Simulation summary

Crystal  Symmetry  Case  Method  Remark  Result
ZrTi3N4  I4/mmm, no. 139  -  r2SCAN meta-GGA  -  density of states within about 0.2 eV of the Fermi energy 0.415 states/eV per atom
Ti6Sn2O  Fm-3m  (111) surface, 9.5 Å film  DFT-LDA  -  density of states within about 0.2 eV of the Fermi energy 1.426 states/eV per atom
Au2Ag8Zn  -  (001) thin film, ~12 Å thick, indexed on the ordered crystal's axes  DFT (PBEsol)  -  density of states within about 0.2 eV of the Fermi energy 0.276 states/eV per atom
FeCoPt2  Cm  (010) surface, 8.0 Å film  r2SCAN meta-GGA  -  density of states within about 0.2 eV of the Fermi energy 0.728 states/eV per atom; degree of spin polarisation around EF -66.49 %; maximum local spin moment 3.289 Bohr magnetons
Sc5NiAg4  P4/mmm, no. 123  -  SOGGA  -  density of states within about 0.2 eV of the Fermi energy 0.846 states/eV per atom
La2Pd6B  P-3m1, no. 164  (0001) facet, film 15.9 angstroms in thickness  HSE12s  -  density of states within about 0.2 eV of the Fermi energy 0.273 states/eV per atom
Ca2Pd  P-62m  (10-10) surface, 20.5 Å film  DFT-LDA  -  density of states within about 0.2 eV of the Fermi energy 0.470 states/eV per atom
Hf3Al2  -  (100) thin film, around 11 angstroms thick, outermost aluminum swapped out for gallium  DFT (PBEsol)  -  density of states within about 0.2 eV of the Fermi energy 1.092 states/eV per atom
Co2Ni2Cu3  R-3m  (10-11) surface, 8.5 Å film  DFT (PBEsol)  -  density of states within about 0.2 eV of the Fermi energy 1.001 states/eV per atom; degree of spin polarisation around EF -67.19 %; maximum local spin moment 1.841 Bohr magnetons
Sc5GaTe4  I4/m, no. 87  (100) facet, film 9.1 angstroms in thickness  mBEEF  -  density of states within about 0.2 eV of the Fermi energy 0.656 states/eV per atom
Fe3Si4  C2/m, no. 12  (010) facet, film 7.2 angstroms in thickness  r2SCAN meta-GGA  -  density of states within about 0.2 eV of the Fermi energy 0.578 states/eV per atom; degree of spin polarisation around EF -26.00 %; maximum local spin moment 2.529 Bohr magnetons
TiMnIrZn  F-43m, no. 216  (110) facet, film 8.5 angstroms in thickness  DFT (PBEsol)  -  density of states within about 0.2 eV of the Fermi energy 0.750 states/eV per atom; degree of spin polarisation around EF -43.71 %; maximum local spin moment 3.466 Bohr magnetons
Hf2TiNi2  Immm, no. 71  -  HSE06 hybrid DFT  -  density of states within about 0.2 eV of the Fermi energy 0.744 states/eV per atom
ZrMoO4  Cmmm, no. 65  (100) facet, film 10.0 angstroms in thickness  r2SCAN meta-GGA  -  density of states within about 0.2 eV of the Fermi energy 0.314 states/eV per atom; degree of spin polarisation around EF 99.97 %; maximum local spin moment 1.477 Bohr magnetons
L21 ScAu2Al  -  (110) facet, film 4.6 angstroms in thickness  HSE06 hybrid DFT  doubtful  density of states within about 0.2 eV of the Fermi energy 0.358 states/eV per atom
MgNbPt2  P4/mmm, no. 123  (110) facet, film 6.1 angstroms in thickness  optB88-vdW  -  density of states within about 0.2 eV of the Fermi energy 0.542 states/eV per atom